Calculated properties

| Crystal | Case | Functional | Remark | Result |
|---|---|---|---|---|
| diamond cubic Si | Cl at an interstitial site next to a substitutional Te dopant, charge +1, C1 but nearly Cs symmetry, local vibrational mode: the only one, mainly a stretch of Si-Cl | PBEsol at r²SCAN's lattice | may depend on the cell's size and k-points | ω_harm 521 cm^-1 |
| (101)-oriented alpha-cristobalite SiO2 with 4.9 surface NH2 sites per nm² | band of the N-C stretch of CH3 bonded to N (mixed with the N-C stretch of CH2 bonded to C and N; skeletal bend at Hf bonded to five N; the higher in wavenumber of 2 such; one mode per cell) at the reacting site after the step N-H* + Hf(NEtMe)4 → N-Hf(NEtMe)3* + HNEtMe, supercell cross-section 1.6 nm² | rev-vdW-DF2 | such values missed their lab check in r2SCAN+rVV10; one of several forms of this termination; the product may have lower forms | harmonic vibrational wavenumber ν̃ 1104 cm^-1 |